Simulation summary

[BLYP] PtCoW6 in P4/mmm, tetragonal: density of states within about 0.2 eV of the Fermi energy = 0.984 states/eV per atom, DOS spin polarization near E_F = -8.10 %, maximum local spin moment = 0.689 μ_B
[GGA-PBEsol] Mo3Si (trimolybdenum silicide) in Fm-3m, cubic, in the Fe3Si lattice: density of states within about 0.2 eV of the Fermi energy = 0.481 states/eV per atom, mean Fermi speed = 6.213 10⁵ m/s
[GGA-PBE] Mn (manganese metal) in Fm-3m, cubic, at a pressure of 2 GPa (remark: doubtful): density of states within about 0.2 eV of the Fermi energy = 1.472 states/eV per atom, mean Fermi speed = 4.012 10⁵ m/s
[GGA-PBE] Cu3Sn in Pmmn, +1.6% biaxial strain in the (001) plane: density of states within about 0.2 eV of the Fermi energy = 0.264 states/eV per atom, E(ε) − E(0) = 1.779 meV per atom, average in-plane normal stress (+ tensile, − compressive) = 1.398 GPa
[LAK] Na2CuNbO4 in P-6m2: density of states within about 0.2 eV of the Fermi energy = 0.203 states/eV per atom
[GGA-PBE] SnAgLi in P63/mmc, hexagonal: density of states within about 0.2 eV of the Fermi energy = 0.297 states/eV per atom
[r2SCAN+SOC] SnGeSe4 in P2/m, monoclinic, under biaxial strain of +3% in the (100) plane: density of states within about 0.2 eV of the Fermi energy = 0.160 states/eV per atom
[GGA-PBEsol] L10 ZnPd, uniaxial strain ε = +0.8% along [001]: density of states within about 0.2 eV of the Fermi energy = 0.210 states/eV per atom, mean Fermi speed = 11.55 10⁵ m/s, E(ε) − E(0) = 0.128 meV per atom, applied uniaxial stress (σ > 0 for tension) = 0.593 GPa
[LDA] rutile niobium(IV) oxide: density of states within about 0.2 eV of the Fermi energy = 0.492 states/eV per atom
[RPBE] TiTaSiGe in Pmm2: density of states within about 0.2 eV of the Fermi energy = 0.488 states/eV per atom
[GGA-PBE] TaSSe, nanosheet, isotropic in-plane strain of +4%: density of states within about 0.2 eV of the Fermi energy = 0.888 states/eV per atom, E(ε) − E(0) = 43.91 meV per atom, mean in-plane 2D stress (positive = tensile) = 4.896 N/m
[r²SCAN] fcc copper: density of states within about 0.2 eV of the Fermi energy = 0.284 states/eV per atom, mean Fermi speed = 11.64 10⁵ m/s
[GGA-PBE] Ru2NbTi in Pmma, orthorhombic, +2% biaxial (001) strain at constant perpendicular cell length: density of states within about 0.2 eV of the Fermi energy = 0.729 states/eV per atom, E(ε) − E(0) = 17.37 meV per atom, average in-plane normal stress (+ tensile, − compressive) = 9.300 GPa
[LDA+SOC] CuPt-ordered In2AsSb in R3m, rhombohedral (remark: doubtful): density of states within about 0.2 eV of the Fermi energy = 0.044 states/eV per atom
[r²SCAN] NiSe (nickel(II) selenide), nanosheet, isotropic in-plane strain of +1%: density of states within about 0.2 eV of the Fermi energy = 1.135 states/eV per atom
[GGA-PBEsol] Ti3P2S3 in P-62m, hexagonal, under biaxial strain of -1.5% in the (0001) plane: density of states within about 0.2 eV of the Fermi energy = 0.326 states/eV per atom, E(ε) − E(0) = 8.469 meV per atom, average in-plane normal stress (+ tensile, − compressive) = -5.062 GPa